[DFT-r2SCAN] amorphous InGaZnO4 of low density (5.53 g/cm³), O atom (bonded to 1 In, 1 Ga and 2 Zn at 1.95 to 2.14 Å), defect-free, quenched sample 7 (remark: such values missed their lab check; a learned potential made the glass): ¹⁷O quadrupolar coupling constant C_Q = 1.95 MHz, quadrupolar asymmetry parameter ηQ = 0.76